Calculated properties

Q: What does r2SCAN on HSE06 geometries give for a substitutional iron atom (Fe$_\text{Si}$) in c-Si (charge +1, spin 3/2, about Cs symmetry, nucleus: Si with 4 Si at 2.36 to 2.38 Å, 3.8 Å from the atom with the most spin, mean of 2 alike) (remark: not fully relaxed; another electronic state than HSE06's; may be spin-contaminated; sensitive to the k-mesh)?
A: The site spin magnetisation (Voronoi-cell integration) is 0.001 electrons.

Q: What does PBE0-D3(BJ)//ωB97X-D3(BJ) give for the gas-phase dissociative electron attachment e⁻ + HfCp2F → HfCpF + Cp⁻ (remark: not checked against measurements)?
A: The 0 K thermochemical limit for the reaction is 2.74 eV.